Calculated properties

compound & symmetry & case & method & remark & WF [eV] \\
\hline
Mo2 Nb3 W2(10-11) & R-3m, rhombohedral & t$_{film}$ = 3.8 Å & r2SCAN meta-GGA & - & 4.1 \\
Mg1 Ni1(10-10) & P6$_{3}$/mmc, hexagonal & t$_{film}$ = 12.9 Å & r2SCAN meta-GGA & - & 3.9 \\
Bi1 Sc1 Zr1(100) & P4/nmm, tetragonal & t$_{film}$ = 10.6 Å & r2SCAN+SOC & - & 3.7 \\
HfPd3Al2 & P-3m1 & (10-10) surface, 11.5 Å film & HSE06 hybrid DFT & - & 3.7 \\
Al4 Co1 Ni4 Ti1(010) & Cm, monoclinic & t$_{film}$ = 4.1 Å & vdW-DF2 & - & 4.5 \\
Cr1 N1 Ti1(100) & P4/nmm, tetragonal & t$_{film}$ = 4.4 Å & MS1 & doubtful & 3.6 \\
Hf2 S4 Se2 Ta1 & C2/m, monoclinic & two-dimensional structure, 4 layers thick & vdW-DF-cx & - & 5.3 \\
Sc2AuGa3 & P3m1 & (11-20) surface, 10.8 Å film & r2SCAN meta-GGA & - & 4.3 \\
Al1 Ti3(100) & I4/mmm, tetragonal & t$_{film}$ = 5.9 Å & HSE12s & - & 3.8 \\
Ba2 Cu1 P2 Pd1(11-20) & P-6m2, hexagonal & t$_{film}$ = 4.2 Å & HSE06 hybrid DFT & doubtful & 2.8 \\
Hf5 Pd3(110) & P4/mmm, tetragonal & t$_{film}$ = 11.4 Å & r2SCAN+SOC & - & 3.9 \\
Au1 Pd1 Sn2 Sr1(100) & P4/nmm, tetragonal & t$_{film}$ = 7.0 Å & r2SCAN+SOC & - & 3.8 \\
Y3C & R-3m & (11-20) surface, 5.3 Å film & optB88-vdW & - & 3.1 \\
VFe2Pd6 & Fmmm & (010) surface, 11.2 Å film & MS0 & doubtful & 4.5 \\
Pd5 V2(001) & C2/c, monoclinic & t$_{film}$ = 3.5 Å & TASK & doubtful & 3.6 \\
S2 Sb5 Se5(100) & C2/m, monoclinic & t$_{film}$ = 19.7 Å & HSE06 hybrid DFT & - & 4.4 \\